First-principles data

Formula; Space group; Method; Remark; K0 [GPa]; measured
ZrSiC2; P3m1, trigonal; PET-MAD-S 1.6 (machine-learned potential); -; 164; -
HfTaSiGe; Pmm2, orthorhombic; PET-OMAD-S (machine-learned potential); doubtful: it relaxed to a cell whose proportions differ from the given one's by over 8%; 149; -
LuSH; P4/nmm, tetragonal; r²SCAN+rVV10; -; 101; -
barium tritelluride; P-421m, tetragonal; PBE; -; 24; -
InGa2Sb2As; Imm2, orthorhombic; PET-MAD-S 1.6 (machine-learned potential); -; 50; -
hcp palladium; P63/mmc, hexagonal; PBEsol; -; 202; Pd (Fm-3m): bulk modulus = 195 GPa
wurtzite GaAs; P63mc; LDA; -; 76; GaAs (cubic, F-43m): bulk modulus = 75 GPa
In2GaN3; I-4m2, tetragonal; PBEsol; -; 149; -
B2 ScAg; -; PBEsol; -; 92; -
PdNi3Si8; Cmmm, orthorhombic; SevenNet-0 (machine-learned potential); -; 138; -
YSc2In2N5; Immm, orthorhombic; SevenNet-0 (machine-learned potential); -; 175; -
La3Y3TaNbS14; P1; MACE-MPA-0 (machine-learned potential); -; 54; -